Simulation summary

Crystal  Symmetry  Method  Volume [Å³ per atom]
CuSeCl7  P1  r2SCAN+rVV10  25.1
monoclinic Y2Zn3P4  #11  r²SCAN  20.0
rhombohedral K7Na3Cl10  #166  r²SCAN  28.2
cubic CsPbBO3  #198  HSE  21.9